Calculated properties

Q: What does DFT-r2SCAN give for CaAgAl6 (P4/mmm, #123)?
A: The plasma frequency is 4.32 eV, the r.m.s. Fermi speed is 9.03 ×10⁵ m/s, the ρ0λ product is 25.2 ×10⁻¹⁶ Ω m², the ωp,min is 3.54 eV, the largest principal value of ωp is 4.66 eV and the ρλ product along the best axis is 22.5 ×10⁻¹⁶ Ω m².